Within r2SCAN+rVV10, P42/nmc-phase HfO2 whose cation sites are 3.12% Y and whose anion sites are 1.56% H (zero pressure, one Hf31YO63H SQS) is found to have an effective coordination number of yttrium of 7.6, a d_mean(Y), bond length of 2.267 angstrom, an effective coordination number of hafnium of 6.6, a d_mean(Hf), bond length of 2.137 angstrom, an effective coordination number of oxygen of 3.3 and a d_mean(O), bond length of 2.141 angstrom.